Simulation summary

Crystal	Space group	Functional	Result
potassium metathiosilicate	P1̄, No. 2	r2SCAN + spin-orbit coupling	valence spin splitting 0.00 meV; valence spin splitting coefficient α 0.00 eV Å; conduction spin splitting 0.00 meV; conduction spin splitting coefficient α 0.00 eV Å
AlAu₄Mg₃	P4/mmm, No. 123	DFT (r2SCAN)	volume 17 Å³/atom